Calculated properties

crystal & system & functional & remark & Bader partial charge of lithium [e] & V$_B$(Li) [Å3] & Li magnetic moment [μ_B] & shortest interatomic distance from Li [Å] \\
\hline
Li_Ru in a-Ru$_{70}$Ta$_{30}$ & average over sites & r2SCAN meta-GGA & a learned potential made the glass & 0.82 & 2.7 & 0 & 2.44 \\